HSE06 run on tetragonal VMnGa [I4mm, #107], on the lattice of VMnAl finished: lowest optical phonon at the zone centre (negative if imaginary) = 194.0 cm⁻¹
SevenNet-l3i5 (machine-learned potential) run on orthorhombic LiZrNO [Pmmn, #59] finished: lowest optical phonon at the zone centre (negative if imaginary) = 85.90 cm⁻¹
LDA run on rhombohedral Pb5S4Se [R-3m, #166] finished: lowest optical phonon at the zone centre (negative if imaginary) = 34.59 cm⁻¹
r²SCAN run on Ca2TiPbO6 [Fm-3m] finished: lowest optical phonon at the zone centre (negative if imaginary) = -240.7 cm⁻¹, mean electronic relative permittivity = 4.941, long-wavelength refractive index (mean over directions) = 2.223, birefringence (extraordinary less ordinary index) = 0.000